DFT results

Q: What does r2SCAN meta-GGA give for Mo2In3Sb in Fmm2?
A: The theoretical density is 8.524 g/cm3, the average nearest-neighbor distance is 2.834 Å, the lattice constant a is 5.486 Å, the length of lattice vector b is 9.550 Å, the c-axis lattice parameter is 9.788 Å and the mean distance between the indium site and the 15 closest atoms is 3.326 Å.